DFT results

With GGA-PBEsol, we obtain for tetragonal ordered Sc0.5In0.5N [P-4m2, #115] (-0.5% isotropic strain within the (001) plane) a longitudinal sound speed in the polycrystalline material of 6.167 km/s, a polycrystalline transverse sound velocity of 2.869 km/s and a Debye temperature ΘD from the average sound velocity of 392.5 K.